Computed values

r2SCAN-D4/SMD//B3LYP-D4 predicts that Ge-H oxidation of GeH3-H by H2O2(aq) (concerted oxidation with 3 additional explicit waters, etchant concentration 1 mol L⁻¹) (remark: this method missed its lab check; B3LYP-D4 and ωB97M-V disagree, so the saddle may be misplaced; ωB97M-V's barriers for Ge and SiGe are far above those from measured etch rates) has an overall free-energy barrier ΔG‡ (25 °C, largest climb from the reactants or any earlier minimum) of 92.2 kJ mol⁻¹ and a log10 of the Eyring rate constant per bond (s⁻¹) at 25 °C and 1 M etchant of -3.4. transition-state theory on PBEsol with r2SCAN+rVV10's prefactor predicts that Cu on Ru(0001)-supported pseudomorphic bilayer Pd (one adatom) (remark: not checked against measurements; the added element's arrangement is assumed) has a jump rate per path along the easiest diffusion direction at 25 °C of 2.7e+10 s⁻¹ and a jump rate per path along the easiest diffusion direction at 100 °C of 6.6e+10 s⁻¹. r2SCAN+rVV10 gives cubic rocksalt (B1) Al0.75Sc0.25N with 8.33% yttrium substitution on the cation sublattice (σ = 0, single SQS configuration, Al32Sc12Y4N48) an average effective coordination number of N of 5.6 and an average bond length lav of N of 2.108 Å. r2SCAN+rVV10 predicts that the reaction CH3* + H* → CH4(g) (recombinative desorption) at two neighbouring top atoms (Al-CH3 and Ga-H) on H-precovered GaN(0001), reaction site excepted (three out of four top-layer atoms carry H, 1.05 nm² simulation cell) has a Bader charge of the reacting Ga atom at the transition state of 0.87 e, a Bader charge of the reacting Al atom at the transition state of 2.48 e, a Bader charge of the reacting H atom at the transition state of 0.07 e and a Bader charge of the reacting C atom at the transition state of -0.60 e. r2SCAN+rVV10 gives the reaction Hf* + 4 F* + 3 SiBr4(g) → Hf vacancy + HfFBr3(g) + 3 SiFBr3(g) at a top Hf atom (originally bonded to 6 F) on non-crystalline HfOF2 (cell area 1.39 nm²) (remark: this method missed its lab check on which materials etch; one site of one small amorphous model) an overall ΔE per removed atom of 1.86 eV. r2SCAN+rVV10 gives an F atom (in C4F5; bonded to C; F-C 1.36 Å; one of 4 alike) of reacted hexafluorobutadiene (split into C5H3F5 (with CH3 from the slab, with no bond to the surface) and F (on Si)) on SiO2 (amorphous, Si-CH3 coverage 4.1 nm⁻²) (adsorbed at a surface density of 0.69 × 10¹⁴ per cm²) (remark: one small patch, and a learned potential made the glass; other products may be lower) a z coordinate relative to the highest non-hydrogen atom of the slab without adsorbate of -1.5 Å. rev-vdW-DF2 gives the band of the C-Si stretch of SiH bonded to C and two Cl (mixed with the skeletal bend at C bonded to four Si; one mode per cell) at the reacting site after the step SiH2Cl2(g) → SiHCl2* + H* (at the two atoms of one dimer (bare Si and bare C)) on pristine Si(001)(2×1) (simulation cell of 2.4 nm²) (remark: the product may have lower forms) a ν̃_harm of 795 cm-1. optB88-vdW//r2SCAN+rVV10 gives the reaction [C5H7O2]* + MoCp2H2 → H* + [C5H7O2]MoH(C5H5)2 (MoCp2H2 = bis(cyclopentadienyl)dihydridomolybdenum) at a full inhibitor layer of acetylacetone (enol) (bound by Hacac + NH2* → C5H7O2* + NH3; 3.4 per nm²), less one molecule per cell, on amorphous Si3N4 with 4.3 NH2 and 4.3 NH per nm² (1.16 nm² cell) (remark: not checked against measurements; its edge-sharing tetrahedra may be unusually reactive; one patch of a glass that a learned potential made; the separated products may be too high; the slab has a lower form) a net reaction energy with reactants and products at infinite separation of 1.46 eV. harmonic transition-state theory on optB88-vdW//rev-vdW-DF2 gives the reaction CH3OH* + F* → CH3O* + HF* on Mo(110) precovered with 10.7 F per nm² (1.12 nm² cell) (remark: the same calculation in rev-vdW-DF2 missed its lab check on clean surfaces' barriers; the layer rearranges into a lower form than its reference; the layer rearranges into a higher form than its reference, and a lower one may exist; the layer has a lower arrangement that the search missed) a lg(kf/s⁻¹) at 200 °C, site-normalised, unit coverages of 10.4, a lg(kf/s⁻¹) at 300 °C, site-normalised, unit coverages of 10.9 and a lg(kf/s⁻¹) at 400 °C, site-normalised, unit coverages of 11.3. r2SCAN-D4//PBE0-D3(BJ) gives the gas-phase reaction GaF(OH)2 → Ga(OH)2 + F (remark: not checked against measurements) a bond dissociation enthalpy, ΔH_298 of 509.3 kJ mol⁻¹. HSE06 ΔSCF on r2SCAN geometries gives the O atom (of those within 4 Å) whose 1s level changes most at an O vacancy holding one H (charge -1; with two electrons trapped on metals) in a-InGaZnO (In:Ga:Zn = 3:1:1) (remark: not checked against measurements; a learned potential made the glass; without the cell's charged background, about 0.2 eV higher per unit of positive charge; most sites may ionize in a larger cell; some sites include a lasting rearrangement of the glass; most sites are probably less stable than at charge +1) an O 1s ⟨ΔEb⟩ over 9 sites (zero at the mean O binding energy of the film without defects) of -0.50 eV, an O 1s BE shift vs. the defect-free film's O mean (lowest of 9 sites) of -1.44 eV and an O 1s core-level binding energy shift relative to the O average in the defect-free film (maximum over 9 sites) of 0.32 eV. ωB97M-V//ωB97X-D3(BJ) predicts that the Si(NH2)2⁺ + NH2 dissociation channel of isolated Si(NH2)3⁺ (remark: not checked against measurements) has a dissociation energy at 0 K of 5.33 eV. r2SCAN+rVV10 gives a free-standing (011) film of 8 cation layers cut from polar orthorhombic (Pca21) HfO2 (polar axis c, with 3 × (O added as a peroxide) on each face per 37 Å² cell) (remark: not checked against measurements) a percentage change from bulk in the separation of cation layers 7 and 8 (labelled from the positively polarised face) of -8.1 %. TASK predicts that an O vacancy near the interface of amorphous Al2O3 on β-Ga2O3(-201) (3.4 Å into the amorphous Al2O3 from interface 2, at a site bonded to 3 Al) (remark: one site in one model; a metastable level in HSE06; the same calculation in HSE06 missed its lab check) has an ε(+1/0) − E_VBM(β-Ga2O3) of 3.00 eV. r2SCAN gives an O atom (bonded to 1 In, 1 Ga and 2 Zn; 2.87 Å from the defect) at an O vacancy holding one H (charge +1; as H on metal; the missing O was bonded to 2 In and 1 Ga; nearest metals Ga at 2.0 Å, In at 2.1 Å, In at 2.7 Å, Ga at 3.0 Å and Zn at 3.3 Å) in InGaZnO4 in a low-density amorphous state at 5.53 g/cm³ (remark: not checked against measurements; a learned potential made the glass; without the cell's charged background, about 0.2 eV higher per unit of positive charge; with the core hole its sign may differ) an initial-state ΔBE(O 1s) vs. the O mean in the defect-free film of -0.19 eV and an initial-state O 1s core-level binding energy shift relative to the same atom in the defect-free structure of 0.12 eV. LDA gives Mg/La co-doped CaTiO3 perovskite (1 Mg replacing Ti and 2 La replacing Ca per 8 f.u.) (most favorable arrangement found, cell and ions relaxed, space group P1, referred to pseudo-cubic axes a ≤ b ≤ c) (remark: the same calculation in r2SCAN+rVV10 missed its lab check; the perovskite cell's tilts and polarity may come from its cation order; functionals disagree on how polar it is; the cell is polar, so this may be a frozen ferroelectric's response) a polar soft-mode frequency ωSM along a of 95 cm-1, a frequency of the soft mode polarized along b of 86 cm-1, a c-axis soft-mode frequency of 142 cm-1, a soft-mode fraction of the ionic dielectric constant along a of 0.11, a soft-mode dielectric strength normalised to the sum over all polar phonons (E ∥ b) of 0.35 and a ratio of the soft-mode dielectric strength to the ionic permittivity along c of 0.25. LDA gives the polar Pca2₁ phase of ZrO2 with 3.12 cat.% Ta and N on 1.56% of anion sites (σ = 0, single SQS configuration, Zr31TaO63N) (remark: not checked against measurements) a one third of the trace of the optical dielectric tensor of 5.59. rev-vdW-DF2 gives H transfer from adsorbed CHCCH to the Mo/Si-terminated tetragonal MoSi2(110) surface to give CHCC* and H* (remark: a much lower path may exist) a breaking C-H bond distance at the TS of 1.47 Å, a magnitude of the imaginary frequency at the transition state in the rigid-slab approximation of 789 cm-1, a net QTAIM charge on the adsorbate in the transition state of -1.71 e and a ZPE(TS) − ZPE(reactant state) of -0.21 eV. HSE06 gives In-doped wurtzite AlN with In on 16.7% of cation sites, filling adjacent (0001) planes one after another (unstrained Al40In8N48 supercell) (remark: the same calculation in r2SCAN+rVV10 missed its lab check) an electronic dielectric constant in the basal plane of 4.46 and an ε∞ parallel to c of 4.68. r2SCAN predicts that Ag at the Cu/TaN coincidence phase boundary, (111) plane of Cu against the Ta-terminated (0001) plane of WC-type TaN (interfacial solute density of one atom per 0.66 nm², 4:3 surface cells in coincidence at 30°, TaN side strained by -0.6% and -0.6%) (remark: this method missed its lab check; an idealized interface, with no sites tried inside the TaN; the host has moments that may be an artifact; the conductor would break within itself first) has a Rice-Wang change in work of separation per solute atom, solute on the TaN fracture surface (negative if embrittling) of -0.89 eV and a ΔW_sep/A, solute on the TaN fracture surface of -0.21 J/m². ωB97M-V/SMD//B3LYP-D4 predicts that the second transition state in the aqueous cleavage of the Si-O bond of Si(C2H5)(OH)2-OSiH3 (a cluster model of a low-k film or a silane's monolayer) by OH⁻ (3 further explicit waters, etchant at 1 mol/L, associative path; at this point: Si-O breaks) has a Wiberg index of the scissile Si–O bond to the leaving group of 0.24, an IAO atomic charge at the Si centre of 1.77 e and an intrinsic atomic orbital (IAO) charge of the departing oxygen of -1.06 e. ωB97X-D3(BJ) gives gaseous N2O⁻ (doublet, anion of: nitrous oxide) (remark: the ion is at best metastable) a zero-point energy EZP of 0.211 eV. HSE06 predicts that tetragonal (P42/nmc) ZrO2 with Ge on 3.12% of the cation sites and uncompensated vacancies on 1.56% of the O sites (stress-free, one quasi-random Zr31GeO63 cell) (remark: not checked against measurements) has a theoretical VBM–CBM gap (counting any defect levels) of 3.96 eV. binary-encounter-Bethe (BEB) theory on Hartree-Fock orbitals with an ωB97M-V threshold predicts that gaseous PtCl2 (name: platinum dichloride) (remark: not checked against measurements; Hartree-Fock's electronic state may differ from DFT's) has a total ionisation cross section σ_ion for 100 eV electrons of 10.4 Å², a total ionisation cross section σ_ion for 200 eV electrons of 8.38 Å², a total ionisation cross section σ_ion for 500 eV electrons of 4.98 Å² and a total ionisation cross section σ_ion for 1000 eV electrons of 3.04 Å².